First-principles data

PbW6Ta13 (P4/mmm, tetragonal) | r2SCAN+rVV10 | Wulff shape elongation 1 | ECS flatness 1.35 | relative area of the most exposed facet family in the Wulff construction 25 % | Wulff-averaged surface energy 2.82 J/m^2 | nanoparticle formation energy (size 5 nm) 0.388 eV/atom | sphericity of the equilibrium crystal shape 0.93
CuPd2Ta (Pmmn, orthorhombic) | r2SCAN | B_0 216 GPa
AlIn3Sb2As2 (P222_1, orthorhombic) | r2SCAN+rVV10 | modulus of rigidity 28 GPa | Young modulus 71 GPa
NiTaAs2 (Pnma, orthorhombic) | r2SCAN | mass density 10.53 g/cm3 | E_hull (compound itself excluded from the hull) 20 meV atom⁻¹ | cohesive energy 5.04 eV/atom | DOS at E_F 0.33 per eV per atom
Ga2Fe2Mn6BaAs2 (I4/mmm, tetragonal) | r2SCAN | E_f -0.40 eV/atom
SnBeAg2S4 (I-42m, tetragonal), (213) surface plane | r2SCAN (remark: may be polar) | specific surface energy 0.53 J/m^2
HfSe (I4_1md, tetragonal), (100) surface plane | r2SCAN+rVV10 | specific surface energy 1.68 J/m^2
ScCsO2 (Pbca, orthorhombic) | r2SCAN | E_f -2.92 eV/atom